We ran PBE+D3 on a neutral Ga-site vacancy (V_Ga) in a sheet of gallium monotelluride (36-atom supercell) (remark: doubtful) and found that its work function is 5.03 eV.

When a (112̄0)-oriented hexagonal tungsten monophosphide surface (space group P6̄m2) (4.8 Å thin film) is calculated with revPBE, the work function is 4.36 eV.

When a (100)-oriented tetragonal zirconium silicon telluride surface (space group P4/nmm) (7.4 Å thin film) is calculated with DFT (PBE), the work function is 4.43 eV.

We ran DFT (PBEsol) on the (010) surface of ZrTiSi2 (space group P21/m) (3.7 Å film) and found that its work function is 4.09 eV.